Simulation summary

fluorinated monoclinic HfO2(-111), with 18.3 F per nm², reaction Hf* + 4 F* + 4 Hhfac(g) → Hf vacancy + Hf(hfac)4(g) + 4 HF(g) at a top Hf atom (originally bonded to already come out onto the surface, 6.3 Å from its site, and has 6 F), in a rebuilt form of the surface, 1.31 nm² cell
functional: rev-vdW-DF2//r2SCAN+rVV10
remark: r2SCAN+rVV10 missed its lab check on which materials etch; the surface has many rebuilt forms, and lower ones may exist; the surface is metastable, as it has a lower form
ΔE_rxn per atom removed (overall reaction): 1.95 eV

bulk solid phase of Al2O3 (R-3c), etch reaction 1/2 Al2O3(s) + 3 HCl(g) + pyridine(g) → AlCl3(py)(g) + 1.5 H2O(g) (py = pyridine)
functional: rev-vdW-DF2//r2SCAN+rVV10
remark: only r2SCAN+rVV10 has a lab check's verdict
ΔE_rxn per atom removed (overall reaction): -0.34 eV

F-covered bixbyite In2O3(111) with 3.4 F atoms per nm², reaction In* + 3 F* + 3 HCOOH(g) → In vacancy + In(HCOO)3(g) + 3 HF(g) at a top In atom (originally bonded to 3 O and 3 F), 1.78 nm² slab cell
functional: ωB97M-V//r2SCAN+rVV10
remark: r2SCAN+rVV10 missed its lab check on which materials etch
ΔE_rxn per atom removed (overall reaction): 5.25 eV

fluorinated rutile SnO2(110), with 9.3 F per nm², reaction Sn* + 4 F* + 2 HCl(g) → Sn vacancy + SnF2Cl2(g) + 2 HF(g) at a top Sn atom (originally bonded to 5 O and 1 F), 1.29 nm² cell
functional: HSE06-D3(BJ)//r2SCAN+rVV10
remark: r2SCAN+rVV10 missed its lab check on which materials etch; sensitive to the slab's thickness
ΔE_rxn per atom removed (overall reaction): 4.77 eV